Calculated properties

DFT (PBEsol) predicts that a neutral vacancy on the F sublattice (V$_{F}$) in a sheet of ZrP$_2$O$_6$F$_2$ (33-atom cell) has a calculated largest energy gap near the Fermi level of 1.559 eV and a calculated E$_{LUMO}$ − E$_{HOMO}$ of 1.559 eV.